Calculated properties

[r2SCAN+rVV10] clean AlAs(001)-c(4×4)β surface, reaction HCl(g) → Cl* + H* (dissociative adsorption) at the two atoms of one dimer (bare As and bare As), centrally placed dimer of its block, 1.28 nm² slab cell: TS bond length of the new Cl-As bond = 2.96 Å, TS bond length of the new H-As bond = 1.56 Å, TS bond length of the scissile Cl-H bond = 2.01 Å, saddle-point imaginary-mode frequency (lower bound) = 555 cm-1